low-density a-InGaZnO4 (ρ = 5.24 g/cm³), O atom (of a hydroxyl; neighbours Zn at 1.96 Å (which has 4 O), In at 2.13 Å (5 O); H at 0.966 Å; 0.97 Å from the defect) at interstitial H (charge +1; as a hydroxyl; nearest metals Zn at 2.5 Å, In at 2.7 Å, Ga at 3.2 Å, Ga at 3.4 Å and Zn at 3.5 Å), broadening width 1 eV, energies corrected to reproduce the experimental peak in ZnO by r2SCAN with half a core hole (remark: such values missed their lab check; a learned potential made the glass) => leading-edge position of the O K-edge XAS at σ_abs = 0.25 Mb 533.56 eV, O K-edge absorption centroid position in the 528–548 eV window 540.09 eV, energy position of peak 1 of 4 in the O K-edge X-ray absorption near-edge structure 536.5 eV, O K-edge NEXAFS peak energy (2nd peak out of 4) 539.4 eV, energy of the 3rd of 4 peaks in the O K-edge XAS spectrum 542.5 eV, photon energy of the 4th of 4 absorption maxima at the oxygen K edge 545.4 eV